* Ca3Pd4Si4N3 (I4/mmm): r2SCAN shear modulus 50 GPa, Young's modulus 132 GPa